DFT results

Crystal & Space group & Functional & Bulk elastic modulus [GPa] \\
\hline
hexagonal Cs1 La1 Te2 & P6_3/mmc & DFT (PBEsol) & 26 \\